orthorhombic Ti2Pd2Au (space group Cmcm, #63) | r2SCAN | states at the Fermi level: 0.70 per eV per atom
orthorhombic CuMnCrO4 (space group Imma, #74) | HSE06 | sizes of the largest moments within atomic spheres (Mn): 3.05 μB | sizes of the largest moments within atomic spheres (Cr): 2.46 μB | sizes of the largest moments within atomic spheres (Cu): 0.22 μB
Y3Co2Ga4 (space group C2/m) | r2SCAN | largest spin moment within a sphere: 1.51 μB
Cs2RbMg3H9 (space group R-3m) | HSE06 | theoretical band gap: 3.82 eV
Cs5Ga3Se7 (space group C2/m) | r2SCAN+rVV10 | mean Bader charge (Cs): 0.80 e | mean Bader charge (Ga): 1.06 e | mean Bader charge (Se): -1.02 e
triclinic C20H34N2NiO10 (space group P-1, #2) | r2SCAN+rVV10 | mean Bader charge (N): -1.08 e | mean Bader charge (H): 0.15 e | mean Bader charge (Ni): 1.26 e | mean Bader charge (C): 0.40 e | mean Bader charge (O): -1.22 e
orthorhombic Sc2Co2Ge (space group Immm, #71) | r2SCAN | log moment slope with log volume: 2.50 | hydrostatic bulk modulus: 114 GPa
Cu5AuZn4 (space group P4/mmm) | r2SCAN | bulk modulus: 140 GPa
orthorhombic Ca2Au3Bi (space group Pmm2, #25) | r2SCAN | formation energy: -0.73 eV/atom
rhombohedral Rb3Np3ZrS8 (space group R-3m, #166) | r2SCAN+rVV10 | net magnetic moment: 0.80 μB/atom
rhombohedral NaTi2(AsO4)3 (space group R-3c, #167) | r2SCAN | electrons per atom (filled shells, Ti 3d): 1.9 | band centre from the valence band top (filled shells, Ti 3d): -3.62 eV | electrons per atom (filled shells, As 4s): 0.5 | band centre from the valence band top (filled shells, As 4s): -8.65 eV | electrons per atom (filled shells, As 4p): 1.1 | band centre from the valence band top (filled shells, As 4p): -4.89 eV
tetragonal La2YScO (space group P4/mmm, #123) | r2SCAN+rVV10 | field gradient Vzz (Sc): 2.76 ×10²¹ V/m² | field gradient's asymmetry (Sc): 0.00 | quadrupole coupling size (Sc): 14.7 MHz | highest NQR line (Sc): 3.15 MHz | field gradient Vzz (O): -2.28 ×10²¹ V/m² | field gradient's asymmetry (O): 0.00
BaIrGa6 (space group P4/mmm) | r2SCAN | bulk modulus: 79 GPa
monoclinic Cr3O5 (space group C2/c, #15) | r2SCAN+U | shear modulus: 115 GPa | Young's modulus: 293 GPa | Poisson ratio: 0.27 | density: 4.96 g/cm³ | hydrostatic bulk modulus: 212 GPa | universal anisotropy index: 0.42
Na3HO (space group P21/m) | r2SCAN | volume: 14.2 Å³/atom
hexagonal MnCoGe (space group P-62m, #189) | r2SCAN | magnetisation: 1.26 T | spin polarisation at Fermi level: 0.0 %; vs experiment: MnCoGe (TiNiSi type, Pnma): saturation moment per atom = 1.38 μB
monoclinic YScHg (space group P2_1/m, #11) | r2SCAN | magnetisation: 0.018 T | spin polarisation at Fermi level: 29 %
Cs3GeTe3 (space group C2/c) | r2SCAN+rVV10 | elastic constant (C44): 5.9 GPa | elastic constant (C55): 10.2 GPa | elastic constant (C66): 10.0 GPa | elastic constant (C15): -2.0 GPa | elastic constant (C25): 1.7 GPa | elastic constant (C35): -1.4 GPa
cubic Ba2ScTeO6 (space group Fm-3m, #225) | r2SCAN | field gradient Vzz (Ba): 0.00 ×10²¹ V/m² | field gradient Vzz (Sc): 0.00 ×10²¹ V/m² | field gradient Vzz (Te): 0.00 ×10²¹ V/m² | field gradient Vzz (O): 8.30 ×10²¹ V/m² | field gradient's asymmetry (O): 0.00 | quadrupole coupling size (O): 5.14 MHz
tetragonal TiNb3 (space group P4/mmm, #123) | r2SCAN | formation energy: 0.04 eV/atom
hexagonal Ni6Ge2As (space group P-62m, #189) | r2SCAN | absorption of a small sphere in water (400 to 700 nm): 18 μm²/μm³ | absorption of a small sphere in water (700 to 1350 nm): 3.7 μm²/μm³
monoclinic Ag3AsO4 (silver orthoarsenate) (space group C2/c, #15) | r2SCAN | field gradient Vzz (As): -0.89 ×10²¹ V/m² | field gradient's asymmetry (As): 0.34 | quadrupole coupling size (As): 6.66 MHz | highest NQR line (As): 3.39 MHz
orthorhombic BaCoAl4 (space group Pmma, #51) | r2SCAN | colour CIELAB (L*): 76 | colour CIELAB (a*): -2 | colour CIELAB (b*): 1 | colour CIELAB (C*): 2
Mg4PtGa3 (space group Pmm2) | r2SCAN | bulk modulus: 61 GPa